Calculated properties

rock-salt barium oxide [Fm-3m, no. 225] was studied in DFT-r2SCAN, where its work of adhesion at the interface with Ag(111) calculated with the r2SCAN functional equals 0.32 J/m², its r²SCAN-calculated excess energy per unit area of the interface with Ag(111) equals 0.96 J/m² and its Wad/W_coh with Ag(111) (r2SCAN) equals 0.18.